{"compound": "Bi at the Σ7 (321)[-111] symmetric tilt grain boundary in fcc Al", "system": "one solute atom per 1.19 nm²", "method": "RPBE", "remark": "only its sign in r2SCAN was checked against measurements", "Rice-Wang ΔW_sep per solute, most favorable free-surface site on either side of the fracture (< 0 embrittling) [eV]": -1.12}
{"compound": "HfV2H4", "space_group": "I41/a", "system": "r2SCAN-optimized geometry", "method": "HSE", "ρ₀λ product along a (constant mean free path approximation) [×10⁻¹⁶ Ω m²]": 13.5, "resistivity–mean free path product for transport along c, constant-λ approximation [×10⁻¹⁶ Ω m²]": 18.7, "product of bulk resistivity and electron mean free path ρ_0λ (constant λ, conductivity averaged over directions) [×10⁻¹⁶ Ω m²]": 14.9}
{"compound": "two-atom system of uncharged Na and Sb in free space", "system": "energy: CM frame, scattering: classical, potential: repulsive part, state: lowest found", "method": "scalar-relativistic LDA", "remark": "not checked against measurements", "diffusion cross-section Q⁽¹⁾ at E = 100 eV [Å²]": 3.58, "diffusion cross-section Q⁽¹⁾ at E = 300 eV [Å²]": 2.17, "diffusion cross-section Q⁽¹⁾ at E = 1000 eV [Å²]": 1.07, "diffusion cross-section Q⁽¹⁾ at E = 3000 eV [Å²]": 0.506}
{"compound": "elemental silicon", "system": "complex of a substitutional B dopant and interstitial Fe, charge 0, spin 3/2, about C3v symmetry, nucleus: Fe with 1 B at 2.26 Å and 9 Si at 2.40 to 2.81 Å, part of the defect and with the most spin", "method": "r²SCAN on HSE06 geometries", "remark": "transition-metal guests' couplings missed their lab check; the orbital term is left out, and may be large", "⁵⁷Fe isotropic HFC constant [MHz]": -10.5, "anisotropic ⁵⁷Fe hyperfine coupling constant b (A∥ = a + 2b) [MHz]": 2.12}
{"compound": "amorphous Ga-Zn oxide (Ga:Zn = 1:5)", "system": "Zn atom (bonded to 4 O; 3.31 Å from the defect) at interstitial H (charge -1; as H on metal; nearest metals Zn at 1.6 Å, Zn at 2.7 Å, Zn at 2.8 Å, Zn at 3.0 Å and Zn at 3.2 Å)", "method": "r²SCAN", "remark": "not checked against measurements; a learned potential made the glass; usually not the lowest form at this charge; includes a lasting rearrangement of the glass; without the cell's charged background, about 0.2 eV higher per unit of positive charge; with the core hole its sign may differ", "initial-state ΔBE(Zn 1s) vs. the Zn mean in the defect-free film [eV]": -0.27, "defect-induced initial-state shift in the Zn 1s binding energy of the same atom [eV]": 0.03}
{"compound": "bare tungsten(110)", "system": "reaction HfCp(NMe2)3 → C11H22HfN3* + H* (by C-H scission; HfCp(NMe2)3 = (cyclopentadienyl)tris(dimethylamido)hafnium) at a full inhibitor layer of acetylacetone (enol) (bound by Hacac → C5H7O2* + ½ H2; 2.7 per nm²), cell footprint 1.48 nm²", "method": "r²SCAN+rVV10", "r‡(C–H) for the reacting atoms [Å]": 1.93, "r‡(H–W) for the reacting atoms [Å]": 1.90, "r‡(C–W) for the reacting atoms [Å]": 3.53}
{"compound": "CaCu5-type SrCu5", "method": "r²SCAN+SOC + Boltzmann transport", "remark": "the same calculation in r2SCAN missed its lab check", "λ_a at 295 K, electron mean free path from (ρλ)_a/ρ_ph,a [nm]": 10.4, "phonon-limited electron mean free path at 295 K along the c axis, calculated as ρλ divided by the phonon-limited resistivity [nm]": 10.4, "electron mean free path along [100], weighted by contribution to the current, at 295 K [nm]": 12.8, "c-axis electron mean free path at 295 K (current-weighted average) [nm]": 11.1}
{"compound": "the gas-phase reaction HfCpCl3 + cyclo[CH2SiH2CH2SiH2] → Hf(CH2SiH2CH2SiH2(cyclo[CHCHCHCHCH]))Cl3", "system": "second reactant: a molecular model of a carbosilane ring of two Si; surface modeled: a low-k organosilicate", "method": "ωB97X-D3(BJ)", "remark": "the new group bends back onto the metal, which a surface may not allow", "internuclear distance R(Hf-C) of the ruptured bond in the reaction product [Å]": 4.64, "BO_Mayer(Hf–C) of the broken bond in the product": 0.00, "length of the newly formed Hf–C bond in the product [Å]": 2.18, "Mayer bond index for the Hf-C bond formed in the product": 1.04, "length of the newly formed Si–C bond in the product [Å]": 1.89, "Mayer bond index for the Si-C bond formed in the product": 0.95}
{"compound": "the gas-phase dissociation AlFI → AlI + F", "method": "CCSD(T)//ωB97X-D3(BJ)", "remark": "not checked against measurements", "bond dissociation energy at 0 K [eV]": 4.71}
{"compound": "amorphous InGaZnO4 of low density (5.53 g/cm³)", "system": "O atom (neighbours Zn at 1.88 Å (which has 3 O), Ga at 1.89 Å (4 O), Zn at 2.07 Å (4 O), Zn at 2.09 Å (4 O); 2.21 Å from the defect) at an O vacancy (charge +2; the missing O was bonded to 2 Ga and 3 Zn; nearest metals Zn at 2.1 Å, Ga at 2.2 Å, Zn at 2.4 Å, Zn at 2.4 Å and Ga at 2.8 Å)", "method": "r²SCAN ΔSCF", "remark": "not checked against measurements; a learned potential made the glass; includes a lasting rearrangement of the glass; without the cell's charged background, about 0.2 eV higher per unit of positive charge", "O 1s binding energy relative to the average for oxygen in the defect-free film [eV]": 1.09}
{"compound": "amorphous Al2O3/amorphous InGaZn4O7 heterostructure", "system": "added N atom (bonded to 2 Al at 1.84 to 1.94 Å, 1 Ga at 1.97 Å and 1 Zn at 2.00 Å; 1.2 Å into the amorphous Al2O3 from the interface) at an O vacancy with 2 N in place of 2 O beside it (charge +3; spin moment 1 μB; 1.3 Å into the amorphous Al2O3 from the interface) in a stack", "method": "PBEsol ΔSCF on HSE06 geometries", "remark": "atoms' shifts narrowly missed their lab check; one small model of the interface; the mean of any spin-split line; includes a wider rearrangement of the stack; atoms move off their sites", "E_CL(N 1s) − E_VBM(a-InGaZn4O7) on a binding-energy scale calibrated to one measured line [eV]": 396.09}
{"compound": "hafnium zirconate", "space_group": "Pc", "system": "Ga-on-Hf substitution, polar orthorhombic phase, Hf and Zr in alternate (001) planes, charge -2, spin 1/2, about C1 symmetry, nucleus: Hf with 7 O at 2.01 to 2.28 Å, 3.57 Å from the atom with the most spin", "method": "r²SCAN on HSE06 geometries", "remark": "this charge is never the stable one; the isotropic part lacks core polarization", "Hf-177 isotropic HFCC [MHz]": 0.74, "b(¹⁷⁷Hf) in A∥ = a + 2b [MHz]": 0.64}
{"compound": "hydroxylated monoclinic ZrO2 (-111) facet with 4.5 μ-OH groups per nm²", "system": "C atom (in C6H5S; bonded to 2 C and S) of reacted PhSH (split into C6H5S (on Zr) and H (on O)), surface coverage 0.75 nm⁻²", "method": "PBEsol ΔSCF on r²SCAN+rVV10 geometries", "remark": "its lab check passed, but had no case like this; other products may be lower", "E_B(C 1s) (adsorbate-free surface E_vac = 0, calibrated to one experimental line) [eV]": 289.60}
{"compound": "gallium monoarsenide", "system": "interstitial Si, q = +2, defect density 1×10²⁰ cm⁻³, without phonon-carrier scattering", "method": "HSE06 (partly with r²SCAN force constants) + T-matrix and Boltzmann transport", "remark": "the same calculation in r2SCAN missed its lab check on dopants that give free carriers; the defect's scattering is probably a little low; from a small supercell, whose images affect the defect strongly", "drop in κ_lat at T = 300 K [%]": 36, "thermal resistivity increment ΔW (300 K) [m K/kW]": 12}
{"compound": "gaseous Al(allyl)2", "system": "name: bis(allyl)aluminium", "method": "ωB97M-V without VV10//ωB97X-D3(BJ)", "remark": "not checked against measurements", "mean electronic polarisability at zero frequency [Å^3]": 17.3}
{"compound": "(10-11) twin plane in WC-type WC", "method": "r²SCAN", "largest interstitial void radius, measured to the nearest nucleus [Å]": 2.10}
{"compound": "interstitial Ru in PSG, P/Si = 0.125", "system": "E_F at midgap", "method": "DD-PBE0 on r²SCAN geometries", "remark": "not checked against measurements; the glass is a bond-switching model", "equilibrium charge state [e]": 1}
{"compound": "β-Si3N4(0001) (clean surface)", "system": "etch step CF3I(g) → CF2 (on 1 N) + F (on 1 Si) + I (on 1 Si) (CF3I breaking its C-I bond), computational cell spanning 1.50 nm² in the surface plane", "method": "r²SCAN+rVV10", "remark": "the surface is metastable, as it has a lower form", "zero-point contribution to the activation barrier measured from the adsorbed reactant [eV]": -0.03, "ZPE correction to the transition-state energy relative to the separated reactants [eV]": -0.01, "zero-point vibrational energy (ZPVE) correction to the pre-reaction adsorption energy [eV]": 0.02, "zero-point energy difference, product minus isolated reactants [eV]": 0.08}
{"compound": "free-standing (101) slab of tetragonal (P42/nmc) HfO2 with 6 cation layers", "system": "indexed on a 3.6 × 3.6 × 5.2 Å cell, bare, doped with 1 La for Hf and 1 interstitial H per 45 Å² cell, dopants in the middle layers", "method": "LDA on r²SCAN+rVV10 geometries", "remark": "not checked against measurements; the doped film is only metastable", "solution energy E_sol referenced to h-La2O3, H2O and m-HfO2 [eV per La]": 0.283, "absolute difference in vacuum-level step between the doped and undoped films [eV]": 0.18}
{"compound": "the reaction RhCl(PF3)2* + Zn* → Rh(PF3)2* + ZnCl* on Rh(111)", "method": "harmonic transition-state theory on rev-vdW-DF2", "remark": "this method missed its lab check on barriers; the saddle is only one stage's, and another may be higher; DFT didn't follow the whole path", "log10 of the forward rate constant in site⁻¹ s⁻¹ at 200 °C and unit coverages": 12.0, "log10 of the forward rate constant in site⁻¹ s⁻¹ at 300 °C and unit coverages": 12.1, "log10 of the forward rate constant in site⁻¹ s⁻¹ at 400 °C and unit coverages": 12.2, "log10 of the reverse rate coefficient in s⁻¹ per surface site at 300 °C, for unit coverages of the reacting species": 12.4}
{"compound": "C_S–V_S complex with the vacancy across the layer in free-standing monolayer 2H-MoS2", "method": "r²SCAN+rVV10", "ground-state charge for electron chemical potential at midgap [e]": 0.00}
{"compound": "antipolar o-Hf0.5Zr0.5O2 (Pbca) with Ti substituted at 6.25% of the cation sites", "system": "ε_xx = ε_yy = 0% referred to the polar phase's (111) plane, this phase's own lowest-energy orientation, one SQS realization, Hf15Zr15Ti2O64", "method": "GGA-PBEsol", "remark": "not checked against measurements", "energy relative to the polar o-phase (Pca2_1) film [meV per formula unit]": -10.6}
{"compound": "a shorted capacitor of wurtzite Al0.67Sc0.33N (0001) between Mo(110) electrodes", "system": "8 cation planes thick, ordered alloy with zigzag chains of the rarer cation, bcc Mo strained to fit the film, abrupt single-domain model, with 1 N added for each outermost cation at its top interface, polarized toward the top interface", "method": "r²SCAN+rVV10", "remark": "not checked against measurements", "P_⊥(mid-film)/P_⊥(bulk) [%]": 105}
{"compound": "gaseous Co(OH)2", "system": "name: dihydroxocobalt", "method": "PBE0-D3(BJ)//ωB97X-D3(BJ)", "remark": "not checked against measurements", "vertical ionization potential [eV]": 9.52, "IP_ad [eV]": 9.17, "vertical first electron affinity [eV]": 1.02, "EA_adiab [eV]": 1.25, "vertical detachment energy (VDE) of the anion [eV]": 1.47}